HSE06 hybrid DFT gives a Ba dopant on a Mg site (Ba_Mg) in MgO (Fm3̄m) (neutral) an on-site force constant of Ba (in any direction) of 19.4 eV/Å². r2SCAN meta-GGA predicts that a Ba dopant on a Ga site (Ba_Ga) in wurtzite GaN (charge -1) has an on-site force constant of Ba (softest direction) of 14.2 eV/Å², an on-site force constant of Ba (intermediate direction) of 14.2 eV/Å² and an on-site force constant of Ba (stiffest direction) of 15.1 eV/Å².